According to TM, a sulfur dopant on a nitrogen site (S_{N}) (next to 6 Al) in YSc₂Al₃N₆ (space group #164) (1 in 24) (remark: doubtful: it includes the strain energy of another functional's geometry) has a substitutional energy of 0.87 eV.
According to r²SCAN+rVV10, an iron dopant on an indium site (Fe_{In}) in chalcopyrite CuInS₂ (space group #122) (1 in 8) has a substitutional energy of 0.65 eV.
At the DFT-PBEsol level, a selenium dopant on a bromine site (Se_{Br}) in NaIBr₂ (space group #194) (1 in 16) shows a substitutional energy of 1.65 eV.
At the hybrid DFT (HSE06) level, F substituting for N in wurtzite InN (space group P63mc) (1 in 18) (remark: doubtful: it includes the strain energy of another functional's geometry) shows a substitutional energy of -1.47 eV.
According to DFT (r2SCAN), a mercury dopant on a sodium site (Hg_{Na}) (site 2 of 2) in Na₂TaBiO₆ (space group #146) (1 in 8) has a substitutional energy of 3.29 eV.
According to SevenNet-0 (machine-learned potential), a cobalt dopant on a tin site (Co_{Sn}) in Cu₃Sn (space group #194) (1 in 6) has a substitutional energy of 1.09 eV.
According to PET-MAD-S 1.6 (machine-learned potential), a molybdenum dopant on a tungsten site (Mo_{W}) in WRuB₄ (space group #187) (1 in 4) has a substitutional energy of 0.00 eV.
At the r²SCAN+rVV10 level, a sulfur dopant on a bromine site (S_{Br}) in PtBr₂I₂ (space group #12) (1 in 10) shows a substitutional energy of 1.74 eV.
At the r²SCAN+D3(BJ)+SOC level, Ga substituting for Hg (site 1 of 3) in MgCd3Hg3S7 (space group P1) (1 in 6) (remark: doubtful: it includes the strain energy of another functional's geometry) shows a substitutional energy of -0.54 eV.
According to N12, Al substituting for W in hexagonal WSi2 (space group P6222) (1 in 9) (remark: doubtful: it includes the strain energy of another functional's geometry) has a substitutional energy of 2.72 eV.
At the DFT-PBEsol level, Pb substituting for Ta (site 1 of 2) in HfTa2MoC3 (space group R3m) (1 in 8) shows a substitutional energy of 3.34 eV.
According to DFT-PBEsol, Fe substituting for Ni in CoNi2Al4 (space group R-3m) (1 in 8) has a substitutional energy of 1.01 eV.